Calculated properties

Formula	Space group	Case	Functional	Remark	Result
rutile TiO2	P42/mnm	C on O's site	r2SCAN with HSE06 band edges	a charge may not be stable; a further charge may be stable	most positive stable charge state 6 e; lower end of the stable charge-state range -2 e
the reaction MoOF* → MoF* + O* on Mo(110) precovered with 8.9 C per nm²	-	1.12 nm² cell	r2SCAN+rVV10//rev-vdW-DF2	the same calculation in rev-vdW-DF2 missed its lab check on clean surfaces' barriers; the surface itself rearranges; the layer rearranges into a higher form than its reference, and a lower one may exist; the layer has a lower arrangement that the search missed; may include a further rebuilding of the surface	reverse reaction barrier with respect to separately adsorbed products 1.30 eV
TiSi	#62	one C atom captured by the Si monovacancy, C next to 7 Ti and 2 Si, including the vacancy's formation, C taken from CH4 with release of H2, removed Si referred to the pure element	r2SCAN+rVV10 on rescaled r2SCAN geometries	not checked against measurements	E_sol (no ZPE) 3.27 eV; heat of solution with the ZPE correction calculated in r2SCAN 2.65 eV
AlN(10-10), with one NH2 on each top Al and one H on each top N	-	reaction N-H* + N-AlMeCl* → (N)2AlCl* + CH4 (later ligand exchange; following N-H* + AlMe2Cl → N-AlMeCl* + CH4; the grafted Al is bonded to one N and one NH2 of the surface), 0.93 nm² cell	r2SCAN+rVV10	-	transition-state interatomic distance of the H–C bond made in the reaction 1.36 Å; transition-state interatomic distance of the Al–N bond made in the reaction 1.98 Å; transition-state interatomic distance of the N–H bond broken in the reaction 1.41 Å; transition-state interatomic distance of the Al–C bond broken in the reaction 2.28 Å; lower-bound estimate of the transition structure's imaginary frequency 1279 1/cm
O2 on O-precovered Ru(0001) (9.8 O/nm²)	-	1.02 nm² cell	r2SCAN+rVV10//rev-vdW-DF2	the same calculation in rev-vdW-DF2 missed its lab check on clean surfaces	adsorption energy E_ads (negative = bound) -1.37 eV
an O vacancy in amorphous Ga-Zn oxide (Ga:Zn = 5:1)	-	174-atom sample no. 6, Fermi level at the conduction band minimum, against ½O2	HSE06 (relaxed in HSE06)	a learned potential made the glass; not checked against measurements	sum of the lowest formation energy and the long-range migration barrier, charge +2 5.46 eV
isolated neutral C–Tc diatomic system	-	lowest electronic state found, head-on collision, by centre-of-mass energy	scalar-relativistic MP2	not checked against measurements	minimum approach distance at an energy of 1000 eV 0.4016 Å; minimum approach distance at an energy of 3000 eV 0.2583 Å
Zr adatom on free-standing 1H-MoS2 monolayer with a Mo monovacancy	-	-	HSE06+rVV10 on r2SCAN+rVV10 geometries	the same calculation in r2SCAN+rVV10 missed its lab check	maximum binding energy over all sites, relative to the free atom (positive = bound) 15.06 eV; energy of the most strongly bound site measured from the adatom state on the pristine sheet -11.93 eV
thermal ALD of CuAl2 on Al-terminated θ-CuAl2(001) from [CuCl]3, then Al(C2H5)3	-	doses: 10 Pa for 2 s then 100 Pa for 10 s, with 5 s purges	a mean-field microkinetic model on rev-vdW-DF2 (worse than guessing on published processes)	this model missed its lab check; growth from the precursor alone may be false; saturation is unsure, as dense layers rebuild the surface; unlimited, CVD-like growth from an endless supply of gas, off the film's composition, with solid C favoured; the amount may depend on the film's assumed reach; the co-reactant alone keeps depositing its own metal	net areal density of Al atoms added per cycle at 300 °C 55 atoms/nm²; net areal density of Cu atoms added per cycle at 300 °C 45 atoms/nm²
InPd2	#62	r2SCAN structure, axes b < a < c	DFT-PBEsol	-	ρ₀λ product along a (constant mean free path approximation) 24.0 ×10⁻¹⁶ Ω m²; ρ₀λ product along b (constant mean free path approximation) 11.3 ×10⁻¹⁶ Ω m²; ρ₀λ product along c (constant mean free path approximation) 10.1 ×10⁻¹⁶ Ω m²; resistivity × mean free path (constant MFP, based on direction-averaged conductivity) 13.1 ×10⁻¹⁶ Ω m²
ordered Hf0.5Zr0.5O2	#7	Ti_{Hf} center, polar orthorhombic phase, Hf and Zr in alternate (001) planes, charge +1, spin 1/2, about C1 symmetry, nucleus: Hf with 7 O at 2.09 to 2.24 Å, 2.13 Å from the atom with the most spin	r2SCAN on HSE06 geometries	a lower, rearranged state exists	Voronoi spin population of the atom -0.009 electrons
a-SiO2 slab with 4.1 surface OH per nm²	-	reaction O-H* + WCl5 → O-WCl4* + HCl, 1.45 nm² cell	r2SCAN+rVV10	this method missed its lab check on barriers; a lower path may exist; one patch of a glass that a learned potential made; the saddle may be that of another motion; the slab has a lower form	activation energy Ea referenced to the adsorbed state 0.62 eV; ETS − E(separated reactants) -0.55 eV
CH3CH(CH3)NCH2 on Si-terminated CoSi2(111)	-	-	rev-vdW-DF2	this method missed its lab check	adsorption energy E_ads (negative = bound) -1.50 eV; formation energy referenced to gas-phase CH4, NH3 and H2 2.67 eV
NH2⁺ + GaH(NH2) + 2e⁻ fragmentation channel of gas-phase GaH(NH2)2 under electron impact	-	-	r2SCAN-D4//ωB97X-D3(BJ)	not checked against measurements	Eth (thermochemical, 0 K) 14.73 eV
amorphous HfO2 surface with OH at an areal density of 6.7 nm⁻²	-	surface Hf atom (bonded to 6 O, and to N of the adsorbate; 1.4 Å below the adsorbate-free surface's top heavy atom) beside intact adsorbed Hf(NMe2)4, coverage 0.84 per nm²	r2SCAN+rVV10	one small patch, and a learned potential made the glass; at best metastable, as a reacted form is lower; a bond of the surface opens	shortest Hf–O bond length 2.05 Å; longest Hf–O bond 2.29 Å; r(Hf_surf–N_ads) 2.33 Å
reaction Rh(EtCp)(cod)(g) + 39/2 HCHO(g) → Rh(s) + 39/2 CO(g) + 15 CH4(g)	-	cod: 1,5-cyclooctadiene	CCSD(T) with measured sublimation enthalpies	-	298 K reaction enthalpy -13.59 eV
c-CH2CH2CH2CH2CHCH/Cu(111)	-	-	detailed balance with unit sticking on r2SCAN+rVV10//rev-vdW-DF2	the same calculation in rev-vdW-DF2 missed its lab check on binding energies	log₁₀ of the desorption rate coefficient in s⁻¹ at 200 °C 7.7; log₁₀ of the desorption rate coefficient in s⁻¹ at 300 °C 9.1; log₁₀ of the desorption rate coefficient in s⁻¹ at 400 °C 10.0
I-elimination step SiI3OCH(CH2N(CH3)2)(CH3)(ad) → SiI2OCH(CH2N(CH3)2)(CH3)(ad) + I(ad) on the Ni/Si termination of NiSi(111)	-	-	harmonic transition-state theory on r2SCAN+rVV10//rev-vdW-DF2	the same calculation in rev-vdW-DF2 missed its lab check on barriers; it probably has a faster way to split	log₁₀ of the forward rate constant kf (s⁻¹) at 200 °C 9.2; log₁₀ of the forward rate constant kf (s⁻¹) at 300 °C 9.9; log₁₀ of the forward rate constant kf (s⁻¹) at 400 °C 10.3; log10 of the backward rate constant in site⁻¹ s⁻¹ at 300 °C and unit coverages -5.3; log10 γ at 300 °C, γ = reaction probability per gas-surface collision 0.0
isolated neutral Cl–Lu diatomic system	-	lowest electronic state found, the interaction energy over the bare nuclei's repulsion	scalar-relativistic r2SCAN	not checked against measurements	Coulomb screening factor for atoms 1.3 Å apart 0.00259; Coulomb screening factor for atoms 1.4 Å apart 0.00173; Coulomb screening factor for atoms 1.5 Å apart 0.00108; Coulomb screening factor for atoms 1.6 Å apart 0.000585; Coulomb screening factor for atoms 1.8 Å apart -9.58e-05; Coulomb screening factor for atoms 2 Å apart -0.000482
gas-phase ion-pair formation e⁻ + GeH2(thf) → GeH(thf)⁺ + H⁻ + e⁻	-	thf: tetrahydrofuran	PBE0-D3(BJ)//ωB97X-D3(BJ)	not checked against measurements	Eth (thermochemical, 0 K) 8.17 eV
gaseous YF	-	name: yttrium monofluoride	PBE0-D3(BJ)//ωB97X-D3(BJ)	not checked against measurements; more diffuse functions might bind the anion more	adiabatic electron affinity (AEA) 0.45 eV; anion VDE 0.49 eV
*TiCl2 → *TiCl + *Cl on the N/Ti-terminated TiN(100) facet	-	-	r2SCAN+rVV10//rev-vdW-DF2	the same calculation in rev-vdW-DF2 missed its lab check; the saddle has no imaginary mode on a rigid slab	reaction barrier measured from the adsorbed reactant 1.62 eV
transition state of the gas-phase reaction Al(CH3CH(CH3)O)(CH3)2 + Si(OH)(CH3)(OSiH3)2 → Al(OSi(CH3)(OSiH3)2)(CH3CH(CH3)O)(CH3) + CH4	-	singlet path; second reactant: a molecular model of a silanol beside a methyl; surface modeled: a low-k organosilicate	ωB97X-D3(BJ)	-	distance between the Al and C atoms of the bond being broken 2.10 Å; MBO of the breaking Al–C bond 0.74; distance between the H and O atoms of the bond being broken 1.16 Å; MBO of the breaking H–O bond 0.45; length of the forming Al–O bond 1.86 Å; Mayer bond order of the forming Al-O bond 0.65
Pmmn Cu3Al(100) with one adsorbed H atom per cell	-	92 Å² surface cell, with the a axis shorter than b	DFT-r2SCAN	not checked against measurements	share of surface-reflected electrons that conserve k∥ 0.84; interband reflection probability of electrons 0.21
amorphous InGaZnO4 quenched at 3 K/ps	-	O atom (bonded to 3 In and 1 Zn; 3.80 Å from the defect) at an O vacancy holding one H (charge -1; as H on metal; the missing O was bonded to 2 In and 1 Ga; nearest metals Ga at 1.7 Å, In at 1.8 Å, In at 2.2 Å, Ga at 3.3 Å and Zn at 3.5 Å)	HSE06 on r2SCAN geometries	such values missed their lab check; a learned potential made the glass; it may ionize in a larger cell; metals trap two of the electrons, and in HSE06 such forms are almost never as stable as charge +1	¹⁷O C_Q -1.77 MHz
Si	-	nearest-neighbor Zn_{Si}–Al_{Si} pair, charge 0, spin 1/2, about Cs symmetry, nucleus: Si with 4 Si at 2.36 to 2.37 Å, 3.82 Å from the atom with the most spin, mean of 2 alike	PBEsol on HSE06 geometries	the cell is far too small for this state; the isotropic part lacks core polarization	²⁹Si Fermi contact term -3.86 MHz; A_dip(²⁹Si) (A∥ = A_iso + 2A_dip) -2.14 MHz
gaseous WCl	-	name: tungsten monochloride	ωB97M-V//ωB97X-D3(BJ)	not checked against measurements; includes a large, rough spin-orbit shift	VIE 8.08 eV; adiabatic ionization energy (AIE) 7.91 eV; electron affinity (vertical) 1.63 eV; adiabatic electron affinity (AEA) 1.68 eV; anion VDE 1.74 eV
the intermediate in the aqueous cleavage of the Ge-O bond of Ge(GeH3)3-OH (a cluster model of germanium) by F⁻	-	3 further explicit waters, etchant at 1 mol/L, associative path; at this point: adduct	ωB97M-V/SMD//B3LYP-D4	-	Wiberg bond order (WBO) of the germanium–oxygen bond to the leaving group 0.52; central Ge atomic charge (IAO) 0.47 e; q_IAO(leaving O) -0.84 e; Ge-F Wiberg bond order (new bond) 0.21
aqueous [Cu(C5H7O2)(OH)]⁻ ion	-	T-shaped, singlet, ligand bound by 2 carbonyl O; ligand, in any protonation state: acetylacetonate	ωB97M-V/SMD//B3LYP-D4 with no outer waters	-	IAO charge on Cu 0.69 e; intrinsic atomic orbital charge on the acetylacetonate ligand -0.85 e; partial charge on the hydroxide ligand from intrinsic atomic orbital analysis -0.84 e; highest IAO charge on any H atom 0.363 e
gaseous EtCHO	-	name: propanal	binary-encounter-Bethe (BEB) theory on Hartree-Fock orbitals with an ωB97M-V threshold	-	peak electron-impact TICS 8.63 Å²
amorphous In-Ga-Zn-O (In:Ga:Zn = 2:1:2)	-	O atom (bonded to 3 Zn; 3.48 Å from the defect) at an O vacancy holding two H (charge 0; as two H on metals; the missing O was bonded to 2 In and 2 Zn; nearest metals In at 2.2 Å, In at 2.2 Å, Zn at 2.6 Å, Zn at 3.1 Å and In at 3.7 Å)	LAK on r2SCAN geometries	such values missed their lab check; a learned potential made the glass	¹⁷O C_Q 4.32 MHz
ZrO2	#137	tetragonal structure, in shear on (011) along [100], other stresses relaxed	DFT-PBEsol	-	τ_true(γ = 5.2%) -0.16 GPa; τ_true(γ = 7%) -3.09 GPa